[DFT (PBE)] zinc blende AlP(110) slab, 7.8 Å thick layer: ⟨d_NN⟩ = 2.346 angstrom, geometric slab thickness excluding atomic radii = 6.226 angstrom, shortest interatomic distance = 2.336 angstrom
[PBE+D3(BJ)] S3SeVW in No. 156, neutral vacancy on the sulfur sublattice (v_S) (site 3 of 3), 24-atom supercell, referenced to the pure elements: E_f = 3.57 eV
[Buckingham (force field)] brookite O2Ti(010) slab in No. 61, 4.6 Å thick layer: surface energy γ = 2.11 J m-2 [measured: O2Ti (brookite, Pbca): mean surface energy 1 J/m² (calorimetry)]
[DFT (PBE)] TaNbCN in Pmm2: density of states within about 0.4 eV of the Fermi energy = 0.520 states/eV per atom
[PET-MAD-S 1.6 (machine-learned potential)] C2NbSc(11-20) slab in No. 166, 9.5 Å thick layer: surface energy γ = 3.02 J m-2
[DFT (PBE)] W4Re in C2/m, (100) surface, 19.4 Å film: density of states within about 0.2 eV of the Fermi energy = 0.770 states/eV per atom
[DFT (PBEsol)] ordered Zr0.5Ti0.5Si(100) slab in No. 11, 15.4 Å thick layer: ⟨d_NN⟩ = 2.542 angstrom, geometric slab thickness excluding atomic radii = 13.91 angstrom, shortest interatomic distance = 2.426 angstrom
[PET-MAD-S 1.6 (machine-learned potential)] BaMgO6SrW in No. 216 (remark: doubtful: the cell and its end members may not have kept one structure): formation energy referenced to the Fm-3m phases of Ba2MgWO6 and Sr2MgWO6 = 7.238 meV/atom